W (space group Im-3m), shear plane (112), shear direction [11-1], remaining stresses zero by r2SCAN meta-GGA (remark: past the first instability in r2SCAN) => strain along the plane normal under 31.5% shear 5.3 %, strain along the plane normal under 35% shear 5.8 %, strain along the plane normal under 38.5% shear 6.6 %, strain along the plane normal under 42% shear 7.5 %
CoSi2 (space group Fm-3m), fluorite-type structure, in shear on (001) along [110], other stresses relaxed by r2SCAN meta-GGA (remark: the structure may change to another form before the highest stress; past the first instability in r2SCAN) => strain along the plane normal under 14.9% shear -1.5 %, strain along the plane normal under 15.8% shear -1.6 %, strain along the plane normal under 17.5% shear -1.6 %, strain along the plane normal under 21% shear -1.6 %, strain along the plane normal under 24.5% shear -1.4 %, strain along the plane normal under 28% shear -1.0 %
Pt (space group Fm-3m), in shear on (111) along [11-2], other stresses relaxed by r2SCAN meta-GGA (remark: a lower, probably false magnetic state was set aside; run without spin, though a magnetic state lies lower at the highest stress) => strain along the plane normal under 7% shear 1.5 %, strain along the plane normal under 10.5% shear 2.3 %
AlRu (space group Pm-3m), shear plane (110), shear direction [1-10], remaining stresses zero by r2SCAN meta-GGA => strain along the plane normal under 21% shear 2.2 %, strain along the plane normal under 23.5% shear 2.8 %, strain along the plane normal under 24.5% shear 3.0 %, strain along the plane normal under 25.4% shear 3.2 %, strain along the plane normal under 26.2% shear 3.3 %, strain along the plane normal under 28% shear 3.5 %
Si (space group Fd-3m), periodically ordered alloy containing 1 In_Si per 16 Si lattice sites, Si15In (F-43m), uncharged cell, pure shear stress on (111) along [11-2], other stresses zero by r2SCAN meta-GGA => strain along the plane normal under 21% shear -0.3 %, strain along the plane normal under 24.5% shear -0.4 %, strain along the plane normal under 28% shear -0.6 %, strain along the plane normal under 31.5% shear -0.9 %, strain along the plane normal under 35% shear -1.3 %, strain along the plane normal under 38.5% shear -1.6 %
Ta (space group Im-3m), in shear on (123) along [11-1], other stresses relaxed by r2SCAN meta-GGA => strain along the plane normal under 24.5% shear 0.9 %, strain along the plane normal under 24.9% shear 1.0 %, strain along the plane normal under 25.4% shear 1.2 %, strain along the plane normal under 26.2% shear 1.6 %
MoSi2 (space group I4/mmm), C11b-type, sheared along [110] on the (001) plane, remaining stresses relaxed to zero by r2SCAN meta-GGA => strain along the plane normal under 21% shear 1.9 %, strain along the plane normal under 24.5% shear 3.0 %, strain along the plane normal under 26.2% shear 3.7 %, strain along the plane normal under 28% shear 5.8 %
GaAs (space group F-43m), relaxed (111)[11-2] shear, constant hydrostatic P = 8 GPa, stress and strain measured from the pressurized state by r2SCAN meta-GGA => strain along the plane normal under 1.4% shear 0.0 %, strain along the plane normal under 3.5% shear 0.0 %, strain along the plane normal under 7% shear 0.1 %, strain along the plane normal under 10.5% shear 0.1 %, strain along the plane normal under 14% shear 0.1 %, strain along the plane normal under 17.5% shear 0.0 %
AlNi (space group Pm-3m), (111) biaxial tension, equal in-plane strains, zero out-of-plane normal stress by r2SCAN meta-GGA (remark: past the first instability in r2SCAN) => out-of-plane strain at 22% biaxial strain -5.0 %, out-of-plane strain at 24% biaxial strain -5.2 %
GaN (space group P6_3mc), wurtzite, (0001)[1-100] shear, all other stress components relaxed by r2SCAN meta-GGA => strain along the plane normal under 21% shear 0.5 %, strain along the plane normal under 24.5% shear 0.7 %, strain along the plane normal under 28% shear 0.8 %, strain along the plane normal under 31.5% shear 0.8 %, strain along the plane normal under 33.3% shear 0.8 %, strain along the plane normal under 35% shear 0.9 %
WSi2 (space group I4/mmm), C11b-type, sheared along [100] on the (001) plane, remaining stresses relaxed to zero by r2SCAN meta-GGA => strain along the plane normal under 1.4% shear 0.0 %, strain along the plane normal under 3.5% shear 0.0 %, strain along the plane normal under 7% shear 0.1 %, strain along the plane normal under 10.5% shear 0.4 %, strain along the plane normal under 14% shear 0.8 %, strain along the plane normal under 17.5% shear 1.3 %
Si3N4 (space group P6_3/m), β-Si3N4 type, (11-20) biaxial tension with equal in-plane strains, zero stress along the plane normal by r2SCAN meta-GGA => out-of-plane strain at 12% biaxial strain -8.4 %, out-of-plane strain at 14% biaxial strain -9.9 %, out-of-plane strain at 16% biaxial strain -11.5 %
BN (space group F-43m), shear plane (111), shear direction [1-10], remaining stresses zero by r2SCAN meta-GGA => strain along the plane normal under 1.4% shear 0.0 %, strain along the plane normal under 3.5% shear 0.0 %, strain along the plane normal under 7% shear 0.2 %, strain along the plane normal under 10.5% shear 0.4 %, strain along the plane normal under 14% shear 0.7 %, strain along the plane normal under 17.5% shear 1.0 %
C (space group Fd-3m), ordered alloy with Ga on 1 of 16 C sites, neutral C15Ga cell of symmetry F-43m, in shear on (111) along [11-2], other stresses relaxed by r2SCAN meta-GGA => strain along the plane normal under 21% shear 1.0 %, strain along the plane normal under 22.8% shear 1.1 %, strain along the plane normal under 23.6% shear 1.1 %, strain along the plane normal under 24.1% shear 0.9 %
SiC (space group P6_3mc), polytype 4H, balanced biaxial tensile strain parallel to (0001), thickness free to relax by r2SCAN meta-GGA => out-of-plane strain at 12% biaxial strain -1.5 %, out-of-plane strain at 14% biaxial strain -1.7 %, out-of-plane strain at 16% biaxial strain -1.8 %, out-of-plane strain at 18% biaxial strain -2.0 %, out-of-plane strain at 20% biaxial strain -2.1 %, out-of-plane strain at 22% biaxial strain -2.2 %
ZrO2 (space group P4_2/nmc), tetragonal structure, in shear on (010) along [100], other stresses relaxed by r2SCAN meta-GGA => strain along the plane normal under 1.4% shear 0.0 %, strain along the plane normal under 3.5% shear 0.1 %, strain along the plane normal under 7% shear 0.4 %
Ir (space group Fm-3m), shear plane (110), shear direction [001], remaining stresses zero by r2SCAN meta-GGA => strain along the plane normal under 1.4% shear 0.0 %, strain along the plane normal under 3.5% shear 0.1 %, strain along the plane normal under 7% shear 0.2 %, strain along the plane normal under 10.5% shear 0.5 %
Pd (space group Fm-3m), in shear on (111) along [11-2], other stresses relaxed by r2SCAN meta-GGA (remark: a lower, probably false magnetic state was set aside) => strain along the plane normal under 17.5% shear 0.5 %, strain along the plane normal under 18.4% shear 0.5 %, strain along the plane normal under 19.2% shear 0.5 %, strain along the plane normal under 21% shear 0.5 %, strain along the plane normal under 24.5% shear 0.7 %
TaN (space group P-6m2), WC-type structure, in biaxial tension in (0001), equal strains in the plane, free along its normal by r2SCAN meta-GGA => out-of-plane strain at 12% biaxial strain -2.9 %, out-of-plane strain at 14% biaxial strain -3.2 %
CeO2 (space group Fm-3m), CaF2-type, under pure shear stress on (001) along [110] by r2SCAN meta-GGA => strain along the plane normal under 1.4% shear 0.0 %, strain along the plane normal under 3.5% shear 0.0 %, strain along the plane normal under 7% shear 0.2 %, strain along the plane normal under 10.5% shear 0.4 %, strain along the plane normal under 14% shear 0.7 %, strain along the plane normal under 17.5% shear 1.1 %
Rh (space group Fm-3m), (111) biaxial tension, equal in-plane strains, zero out-of-plane normal stress by r2SCAN meta-GGA (remark: run without spin, though a magnetic state lies lower at the highest stress; past the first instability in r2SCAN) => out-of-plane strain at 10% biaxial strain -5.4 %, out-of-plane strain at 12% biaxial strain -6.6 %, out-of-plane strain at 14% biaxial strain -8.0 %, out-of-plane strain at 16% biaxial strain -9.6 %
Ga2O3 (space group C2/m), β-gallia type, b < c < a setting, β = 104°, biaxially strained with εxx = εyy ≥ 0 and σzz = 0, z normal to (010) by r2SCAN meta-GGA => out-of-plane strain at 0.8% biaxial strain -0.5 %, out-of-plane strain at 2% biaxial strain -1.1 %, out-of-plane strain at 4% biaxial strain -2.0 %, out-of-plane strain at 6% biaxial strain -2.8 %
ZnO (space group P6_3mc), wurtzite, (0001)[2-1-10] shear, all other stress components relaxed by r2SCAN meta-GGA => strain along the plane normal under 21% shear 0.4 %, strain along the plane normal under 24.5% shear 0.4 %, strain along the plane normal under 26.7% shear 0.3 %, strain along the plane normal under 28% shear 0.3 %, strain along the plane normal under 29.8% shear 0.2 %, strain along the plane normal under 31.5% shear 0.1 %
AlN (space group P6_3mc), WZ phase, relaxed shear along [1-100] on (0001), constant P = −2 GPa, τ and γ referenced to the hydrostatic state by r2SCAN meta-GGA => strain along the plane normal under 1.4% shear 0.0 %, strain along the plane normal under 3.5% shear 0.1 %, strain along the plane normal under 7% shear 0.3 %, strain along the plane normal under 10.5% shear 0.6 %, strain along the plane normal under 14% shear 0.9 %, strain along the plane normal under 17.5% shear 1.2 %